At the HSE06 level, Rb2GeSbS4I (P2_1) shows a computed band gap of 2.72 eV.